Computed values

| Compound | Space group | System | Method | Remark | Result |
|---|---|---|---|---|---|
| the aqueous cleavage of the Si-N bond of SiF3-NHSiH3 (a cluster model of silicon nitride) by HF2⁻ | - | 3 further explicit waters, etchant at 1 mol/L, associative path | PBE0-D3(BJ)/SMD//B3LYP-D4 | this method missed its lab check | Gibbs free energy change from the separated reactants to the product complex at 25 °C -68.3 kJ mol⁻¹ |
| cyclic CH(Si)CHCHCHCH adsorbed on the Si-terminated (10-11) surface of hexagonal MoSi2 | - | - | rev-vdW-DF2 | - | d_min(Si_ads-Si_surf) 2.42 angstrom; closest Si(ads)–Mo(surf) contact 2.55 angstrom; closest C(ads)–Si(surf) contact 1.96 angstrom; r(Si–C) within the adsorbate 1.94 angstrom; max. C-C bond length (adsorbate) 1.55 angstrom |
| hydroxylated α-cristobalite SiO2(101) (single silanols, 4.9 OH/nm²) | - | band of the symmetric C-H stretch of CH2 bonded to C and N (the lower in wavenumber of 2 such; one mode per cell) at the reacting site after the step O-H* + Hf(NEtMe)4 → O-Hf(NEtMe)3* + HNEtMe, 1.6 nm² cell | rev-vdW-DF2 | not checked against measurements; the product may have lower forms | infrared intensity I_⊥ (per cell, field perpendicular to the surface plane) 6.5 km/mol |
| AuCu3-type YIn3 | Pm-3m | (111) top surface, current in that plane and perpendicular to [10-1], single crystal with fully diffuse surfaces | r2SCAN + a Boltzmann size-effect model | not checked against measurements; its bulk resistivity comes from a calculation that missed its lab check | electrical resistivity as a 5 nm thin film at 295 K 22.5 μΩ-cm; electrical resistivity as a 10 nm thin film at 295 K 18.2 μΩ-cm; electrical resistivity as a 20 nm thin film at 295 K 15.7 μΩ-cm |
| Pb2ZrTiO6 | R3m | Sb on Zr's site, with the pure elements as reservoirs | r2SCAN with HSE06 band edges | not checked against measurements | energy of defect formation with the Fermi level at the gap centre 6.35 eV; most stable charge state with the Fermi level at midgap 1 e |
| low-density amorphous InGaZnO4 (4.75 g/cm³) | - | In atom (neighbours O at 2.07, 2.16, 2.16, 2.25 and 2.25 Å; nearest metal Ga at 2.97 Å; 2.15 Å from the defect) at an O vacancy (charge +1; the missing O was bonded to 3 In; nearest metals In at 1.8 Å, In at 2.0 Å, In at 2.2 Å, Zn at 3.2 Å and Zn at 3.4 Å) | HSE06 on r2SCAN geometries | not checked against measurements; a learned potential made the glass; this method's Ga and In couplings were 30 to 70% too small in two measured radicals; the isotropic part lacks core polarization; this form is never the stable one in HSE06 | isotropic part of the ¹¹⁵In hyperfine tensor 145 MHz; smallest-magnitude principal value of the ¹¹⁵In hyperfine tensor 136 MHz; ¹¹⁵In hyperfine interaction along the principal axis of second-strongest coupling 137 MHz; principal ¹¹⁵In hyperfine coupling constant of greatest magnitude 162 MHz |
| bare Co(0001) | - | reaction Ru(EtCp)2 → Ru(EtCp)* + EtCp* (Ru(EtCp)2 = bis(ethylcyclopentadienyl)ruthenium) at a full inhibitor layer of aniline (bound by aniline → C6H6N* + ½ H2; 2.0 per nm²), less one molecule per cell,, 1.47 nm² cell | optB88-vdW//r2SCAN+rVV10 | not checked against measurements; from a constrained structure, not a true saddle; the top may be a constrained point on the way into the layer | E_TS relative to the separated reactants -0.45 eV; activation barrier from the adsorbed state 0.74 eV; change in transition-state energy due to the inhibitor (inhibited − uninhibited, most favorable site on each) 0.00 eV |
| chlorinated m-HfO2(-111), Cl areal density 9.2 × 10¹⁴ cm⁻² | - | reaction Hf* + 4 Cl* + 4 HNMe2(g) → Hf vacancy + Hf(NMe2)4(g) + 4 HCl(g) at a top Hf atom (originally bonded to 4 O and 3 Cl), 1.31 nm² cell | HSE06-D3(BJ)//r2SCAN+rVV10 | r2SCAN+rVV10 missed its lab check on which materials etch; includes the strain of a crowded layer; may include a rearrangement of the surface | energy of the overall reaction per atom removed 5.89 eV |